Calculated properties

| crystal | symmetry | functional | remark | mean high-frequency relative permittivity | mean long-wavelength refractive index |
|---|---|---|---|---|---|
| tetragonal Rb₄Sr₄AsPBi₂ | I4mm | GGA-PBEsol | doubtful | 6.668 | 2.582 |